DFT results

We ran MEAM (force field) on CoFe7 [P2/m] (uniaxially strained by -3% along [010], zero transverse strain) and found that its ΔE vs. the undeformed cell is 11.60 meV per atom and its σ (uniaxial, tension positive) is -10.99 GPa.

We ran SevenNet-l3i5 (machine-learned potential) on MnB2 [P6/mmm] ((0001) in-plane biaxial strain of +3%, no out-of-plane cell relaxation) and found that its ΔE vs. the undeformed cell is 29.67 meV per atom and its average of the two in-plane principal stresses (tension taken as positive) is 19.70 GPa.

We ran DFT (PBEsol) on Ga2InN3 [I-4m2] (biaxially strained by +1% in the (001) plane) and found that its ΔE vs. the undeformed cell is 1.532 meV per atom and its average of the two in-plane principal stresses (tension taken as positive) is 2.005 GPa.

When Ni2SeS [P-6m2] (under +1.8% shear between [1-100] and [0001]) is calculated with PET-MAD-S 1.6 (machine-learned potential), the ΔE vs. the undeformed cell is -0.016 meV per atom and the τ is 0.035 GPa.

When TiRb3F7 [P4/mbm] (biaxially strained by +1% in the (001) plane) is calculated with DFT (PBE), the ΔE vs. the undeformed cell is 0.046 meV per atom and the average of the two in-plane principal stresses (tension taken as positive) is 0.300 GPa.

We ran PET-OMAD-S (machine-learned potential) on Zr2HfBa3O9 [Cmmm] (biaxially strained by -1.5% in the (001) plane) and found that its ΔE vs. the undeformed cell is 7.467 meV per atom and its average of the two in-plane principal stresses (tension taken as positive) is -5.679 GPa.

When AlGa6N3As4 [R3m] ((0001) in-plane biaxial strain of +2%, no out-of-plane cell relaxation) is calculated with SevenNet-l3i5+D3(BJ) (machine-learned potential), the ΔE vs. the undeformed cell is 7.375 meV per atom and the average of the two in-plane principal stresses (tension taken as positive) is 3.269 GPa.

We ran PET-OMAD-S (machine-learned potential) on BaSrTi2O6 [Pm] (+0.8% biaxial strain in the (100) plane) and found that its ΔE vs. the undeformed cell is 0.823 meV per atom and its average of the two in-plane principal stresses (tension taken as positive) is 1.326 GPa.

We ran DFT (PBEsol) on a sheet of MoSe2 (-2.4% uniaxial strain in its plane, at right angles to a shortest lattice vector) and found that its ΔE vs. the undeformed cell is 6.893 meV per atom and its σ2D (uniaxial, tensile positive) is -2.918 N/m.

We ran PET-OMat-S+D3(BJ) (machine-learned potential) on In2PAs [F-43m] (-0.8% biaxial strain in the (001) plane) and found that its ΔE vs. the undeformed cell is 0.896 meV per atom and its average of the two in-plane principal stresses (tension taken as positive) is -0.645 GPa.

We ran MACE-MPA-0 (machine-learned potential) on Ba2Mn2Sb2O [P63/mmc] (-1% biaxial strain in the (0001) plane) and found that its ΔE vs. the undeformed cell is 1.422 meV per atom and its average of the two in-plane principal stresses (tension taken as positive) is -0.794 GPa.

We ran non-SCC DFTB (tight binding) on alpha-quartz SiO2 [P3221] (-0.8% biaxial strain in the (0001) plane) and found that its ΔE vs. the undeformed cell is 0.381 meV per atom and its average of the two in-plane principal stresses (tension taken as positive) is -0.628 GPa.

When gamma-BeLi2SiO4 (biaxially strained by -1.5% in the (001) plane) is calculated with SevenNet-0 (machine-learned potential), the ΔE vs. the undeformed cell is 1.908 meV per atom and the average of the two in-plane principal stresses (tension taken as positive) is -2.178 GPa.

We ran DFT (PBE) on cubic SnK2Br6 [Fm-3m] (biaxially strained by -1% in the (110) plane) and found that its ΔE vs. the undeformed cell is 0.433 meV per atom and its average of the two in-plane principal stresses (tension taken as positive) is -0.200 GPa.

When Pd5TlAs [P4/mmm] (-1% uniaxial strain along [100]) is calculated with PET-OMat-S (machine-learned potential), the ΔE vs. the undeformed cell is 0.482 meV per atom and the σ (uniaxial, tension positive) is -0.906 GPa.

When NiSi2 [Fm-3m] (-2% uniaxial strain along [001]) is calculated with PET-OMAD-S (machine-learned potential), the ΔE vs. the undeformed cell is 2.049 meV per atom and the σ (uniaxial, tension positive) is -2.539 GPa.

We ran r2SCAN+D4 on GaInCu2O4 [P-6m2] (uniaxial strain ε = +1.5% along [0001]) and found that its ΔE vs. the undeformed cell is 2.983 meV per atom and its σ (uniaxial, tension positive) is 5.265 GPa.

We ran PET-OMat-S+D3(BJ) (machine-learned potential) on GaBNP [P-6m2] (biaxially strained by +0.5% in the (0001) plane) and found that its ΔE vs. the undeformed cell is 1.355 meV per atom and its average of the two in-plane principal stresses (tension taken as positive) is 2.716 GPa.

We ran DFT (PBEsol) on Ga3InCu4O8 [P-3m1] (biaxially strained by +2% in the (10-10) plane) and found that its ΔE vs. the undeformed cell is 9.308 meV per atom and its average of the two in-plane principal stresses (tension taken as positive) is 6.500 GPa.

When GaInSb2 [P3m1] (under +5.4% shear between [1-100] and [0001]) is calculated with r2SCAN meta-GGA, the ΔE vs. the undeformed cell is 6.159 meV per atom and the τ is 1.149 GPa.

We ran revPBE+D3(BJ) on sphalerite ZnTe ((001) in-plane biaxial strain of +2.4%, no out-of-plane cell relaxation) and found that its ΔE vs. the undeformed cell is 9.583 meV per atom and its average of the two in-plane principal stresses (tension taken as positive) is 2.442 GPa.

When C [Fd-3m] (-1% biaxial strain in the (111) plane) is calculated with non-SCC DFTB (tight binding), the ΔE vs. the undeformed cell is 4.994 meV per atom and the average of the two in-plane principal stresses (tension taken as positive) is -14.44 GPa.

We ran GFN1-xTB (tight binding) on Sn3Si [P-4m2] (biaxially strained by -4.5% in the (100) plane) and found that its ΔE vs. the undeformed cell is 27.62 meV per atom and its average of the two in-plane principal stresses (tension taken as positive) is -2.819 GPa.

We ran MACE-MPA-0+D3(BJ) (machine-learned potential) on Al2GaIn4P7 [R3m] (uniaxial strain ε = -2% along [0001]) and found that its ΔE vs. the undeformed cell is 3.657 meV per atom and its σ (uniaxial, tension positive) is -2.483 GPa.